Computed values

SevenNet-0 (machine-learned potential) predicts that Co3GeO4 [I-42m, #121] has a lowest zone-centre optic mode frequency (negative when imaginary) of 58.67 cm^-1.
hybrid DFT (HSE06) predicts that Zn3CuBa [Pm-3m, #221] has a lowest zone-centre optic mode frequency (negative when imaginary) of -36.66 cm^-1.
DFT (PBEsol) gives Pt2Fe3 [P63/mmc, #194] a lowest zone-centre optic mode frequency (negative when imaginary) of 29.46 cm^-1.
DFT (r2SCAN) gives Co2NiAgAl4 [Pmm2] (remark: doubtful) a lowest zone-centre optic mode frequency (negative when imaginary) of 72.67 cm^-1.
DFT (PBEsol) predicts that BaTiSe3 [P3m1] has a lowest zone-centre optic mode frequency (negative when imaginary) of 77.86 cm^-1.
MACE-MPA-0+D3(BJ) (machine-learned potential) predicts that ReLi3O4 [Imm2, #44] has a lowest zone-centre optic mode frequency (negative when imaginary) of -103.0 cm^-1.
DFT (PBEsol) gives Al5Cu2Ni2Ir [P4mm, #99] a lowest zone-centre optic mode frequency (negative when imaginary) of 75.70 cm^-1.
MACE-MPA-0 (machine-learned potential) gives Ti2MoNbO8 [C222, #21] a lowest zone-centre optic mode frequency (negative when imaginary) of -116.3 cm^-1.
PET-OMat-S (machine-learned potential) gives Cr5W4Nb [P4/mmm, #123] a lowest zone-centre optic mode frequency (negative when imaginary) of 54.94 cm^-1.
hybrid DFT (HSE06) predicts that ordered Ba0.5Ca0.5Zn [R3m, #160] has a lowest zone-centre optic mode frequency (negative when imaginary) of 61.75 cm^-1.
MACE-MPA-0 (machine-learned potential) gives InPdPtY [P63mc, #186] a lowest zone-centre optic mode frequency (negative when imaginary) of 49.82 cm^-1.
PET-OMAD-S (machine-learned potential) gives Sn3Li2SiTe6 [C2/m, #12] a lowest zone-centre optic mode frequency (negative when imaginary) of 25.13 cm^-1.
GFN1-xTB (tight binding) predicts that Ag5FI4 [I4/mmm, #139] has a lowest zone-centre optic mode frequency (negative when imaginary) of -73.66 cm^-1.
MACE-MPA-0 (machine-learned potential) predicts that Ni6SiSb [P4/mmm, #123] has a lowest zone-centre optic mode frequency (negative when imaginary) of 106.7 cm^-1.
MACE-MPA-0 (machine-learned potential) predicts that CrZr4CN4 [Imm2, #44] has a lowest zone-centre optic mode frequency (negative when imaginary) of 95.20 cm^-1.
PET-OMat-S (machine-learned potential) gives CdBaNaSb [P4/nmm, #129] a lowest zone-centre optic mode frequency (negative when imaginary) of 17.77 cm^-1.
MACE-MPA-0 (machine-learned potential) gives Ni4PdPtCo2 [Pmm2, #25] a lowest zone-centre optic mode frequency (negative when imaginary) of 103.2 cm^-1.
DFT (r2SCAN) predicts that LiGe2 [R-3m] has a lowest zone-centre optic mode frequency (negative when imaginary) of 190.5 cm^-1.
optPBE-vdW predicts that Hf2CAs [P63/mmc, #194] has a lowest zone-centre optic mode frequency (negative when imaginary) of 75.78 cm^-1.
SevenNet-l3i5 (machine-learned potential) gives Bi2CoZr3Hf3 [P-62m, #189] a lowest zone-centre optic mode frequency (negative when imaginary) of 52.16 cm^-1.
PET-MAD-S 1.6 (machine-learned potential) gives B7As3Sb4 [R3, #146] a lowest zone-centre optic mode frequency (negative when imaginary) of 137.0 cm^-1.
MACE-MPA-0 (machine-learned potential) gives Cs2GeCl3Br [I4mm, #107] a lowest zone-centre optic mode frequency (negative when imaginary) of -121.4 cm^-1.
hybrid DFT (HSE06) gives Co4WTa5 [P4/mmm, #123] a lowest zone-centre optic mode frequency (negative when imaginary) of 36.02 cm^-1.
SevenNet-l3i5 (machine-learned potential) predicts that AlTi3N2 [P63/mmc, #194] has a lowest zone-centre optic mode frequency (negative when imaginary) of 61.45 cm^-1.